DFT results

Compound & Space group & Method & Result \\
\hline
ordered CaTe₀.₅Se₀.₅ & #166 & r2SCAN+rVV10 & Se-site V_zz -2.52 ×10²¹ V/m²; EFG asymmetry (Se) 0.00 \\
ZrRh₄Zn₂Al & #123 & r2SCAN meta-GGA & Zr-site V_zz 1.00 ×10²¹ V/m²; EFG asymmetry (Zr) 0.00; Zr quadrupolar coupling constant C_Q (absolute value) 4.25 MHz; highest ν_NQR(Zr) 1.27 MHz; Rh-site V_zz -2.53 ×10²¹ V/m²; EFG asymmetry (Rh) 0.20 \\